Computed values

HISS gives Ta2BSe2 [R-3m] a calculated band gap of 0.00 eV.

HSE06 hybrid DFT predicts that fluorite plutonium(IV) oxide (remark: doubtful) has a density of states within about 0.4 eV of the Fermi energy of 0.596 states/eV per atom and a spin polarisation of the electronic states near the Fermi level of 100 %.

HSE06 hybrid DFT gives Al-site Si (next to 4 P) in Al4P3As [P-4m2] (1 in every 16 substituted) a calculated largest eigenvalue gap in the neighborhood of the Fermi level of 1.928 eV and a calculated energy gap between occupied and unoccupied states of 0.000 eV.

DFT (PBEsol) predicts that La2Rh3PdGa4 [C222] has a density of states within about 0.4 eV of the Fermi energy of 0.642 states/eV per atom.

DFT-LDA gives Zn substituting for Al in Mg2Al2Se5 [P-3m1] (1 in 8) a calculated largest eigenvalue gap in the neighborhood of the Fermi level of 1.316 eV and a calculated energy gap between occupied and unoccupied states of 0.000 eV.

r2SCAN meta-GGA predicts that Ge-site Si (site 2 of 4) in yttrium manganese germanide Y3Mn2Ge7 [Cmmm] (7.14% Si substitution) has a lattice constant a of 4.221 Å, a lattice parameter b of 24.93 Å, a unit cell dimension c of 4.249 Å, an average distance from the impurity site to its closest neighbour of 2.253 Å and a relative change in volume per atom of -0.502 %.

PET-OMat-S (machine-learned potential) gives Si-site Sb (site 1 of 5) in cobalt nickel silicide CoNi4Si10 [C2/m] (1 in every 30 substituted) a substitution energy E_sub of 1.73 eV.

HSE06 hybrid DFT predicts that Se-site I (next to 2 Cd and 2 Zn) in Zn3Cd2Se2Te3 [Cm] (1 in every 6 substituted) has a calculated largest eigenvalue gap in the neighborhood of the Fermi level of 1.669 eV and a calculated energy gap between occupied and unoccupied states of 0.000 eV.